Ti8NbVCo2 in I4/mmm, +2% biaxial strain in the (001) plane by PBEsol => lattice constant a 4.396 Å, unit-cell edge length c 18.78 Å, calculated density 5.901 g/cm³, ⟨dNN⟩ 2.646 Å, shortest Co–neighbor distance in the first coordination shell 2.591 Å, longest center-to-vertex distance in the Co coordination polyhedron 2.615 Å
Be3Mn3Se4Te2 in P3m1 by LDA (remark: not the ground state) => near-Fermi-level density of states (DOS, window half-width ≈ 0.4 eV) 0.553 states/eV per atom, degree of spin polarisation around EF -52.57 %, maximum local spin moment 4.148 μB